{"compound": "AgGa2O4H", "space_group": "R-3m", "method": "DFT-HSE06", "theoretical least direct gap [eV]": 4.21}
{"compound": "K2Ca3Si3O10", "space_group": "C2/c, monoclinic", "method": "DFT-r2SCAN", "static dielectric constant": 10.0}
{"compound": "cubic Cs2ZrI6", "method": "DD-r²SCANH with spin-orbit coupling", "excess of the least direct gap over the band gap by DD-r2SCANH [eV]": 0.00}
{"compound": "K2CaBeF6", "space_group": "Fm-3m, cubic", "method": "r²SCAN, of the electrons alone, at long wavelengths", "refractive index": 1.464, "birefringence": 0.000}
{"compound": "NaSbP2Se6", "space_group": "P21, monoclinic", "method": "r²SCAN, of the electrons alone, at long wavelengths", "refractive index": 2.632, "birefringence": 0.169}
{"compound": "CsSb3Te2", "space_group": "P-3m1, trigonal", "method": "r²SCAN+rVV10 with independent particles and HSE06's gap, where absorption reaches 1 per μm", "photon energy at which absorption reaches 1 per μm [eV]": 0.57}
{"compound": "Zr2Se3", "space_group": "R3m", "method": "r²SCAN+D4", "remark": "the magnetic order is undecided", "net magnetic moment [μB/atom]": 0.34}
{"compound": "HgTh2N2", "space_group": "I4/mmm, tetragonal", "method": "DFT-r2SCAN", "volume [Å³/atom]": 21.7}
{"compound": "BaSnCl4", "space_group": "Amm2, orthorhombic", "method": "DFT-r2SCAN", "net magnetic moment [μB/atom]": 0.00}
{"compound": "AcAl2Si2", "space_group": "I4/mmm", "method": "DFT-PBEsol", "net magnetic moment [μB/atom]": 0.00}
{"compound": "CuC4N3", "space_group": "Fdd2, orthorhombic", "method": "DFT-r2SCAN", "remark": "without LO-TO splitting", "highest zone-center phonon frequency [cm-1]": 2308}
{"compound": "NaYS2", "space_group": "R-3m, rhombohedral", "system": "carriers: holes, per-atom: 0.1", "method": "DFT-r2SCAN", "superconducting temperature with 0.1 holes per atom in r2SCAN [K]": 0.0, "superconducting temperature by anisotropic theory with 0.1 holes per atom in r2SCAN [K]": 0.0, "electron-phonon coupling λ with 0.1 holes per atom in r2SCAN": 0.19, "logarithmic mean energy of the phonons that couple with 0.1 holes per atom in r2SCAN [meV]": 15.9}
{"compound": "BaPbBiTaO6", "space_group": "R3, rhombohedral", "method": "DFT-HSE06", "theoretical band gap [eV]": 3.32}
{"compound": "TlGe2IBr4", "space_group": "I4/mcm, tetragonal", "method": "DFT-r2SCAN", "volume [Å³/atom]": 33.5}
{"compound": "CaNiGeH", "space_group": "P4/nmm, tetragonal", "system": "wavelength: 633, thickness: 10", "method": "DFT-r2SCAN", "least plasma energy over polarisations [eV]": 1.32, "reflectance at 633 nm [%]": 50, "plasmonic quality −ε1/ε2 at 633 nm": 0.23, "lightness L*": 71, "redness a*": 7, "yellowness b*": 12}
{"compound": "TiGe2SiO8", "space_group": "C2, monoclinic", "method": "DFT-HSE06", "theoretical band gap [eV]": 6.08}